First-principles data

formula & case & method & remark & energy of the transition state less that on the clean surface, both relative to the gas [eV] \\
\hline
the reaction RuO4* → RuO3* + O* on Ru(0001) precovered with 11.8 Si per nm² & 1.02 nm² cell & RPBE//rev-vdW-DF2 & the layer has a lower arrangement that the search missed; the barrier may be too high, as the path starts above the reactants' lowest state; the saddle has no imaginary mode on a rigid slab; the surface itself rearranges; the layer rearranges into a lower form than its reference; the clean surface's value is doubtful & -4.08 \\
reaction MoCp(CO)2(NO)* → Mo(CO)2(NO)* + (Cp)* on Mo(110) precovered with 1.7 (Cp) per nm² & slab cell with a surface area of 1.75 nm² & optB88-vdW//rev-vdW-DF2 & the same calculation in rev-vdW-DF2 missed its lab check on clean surfaces' barriers; the barrier may be too high, as the path starts above the reactants' lowest state; the clean surface's value is doubtful & 0.02 \\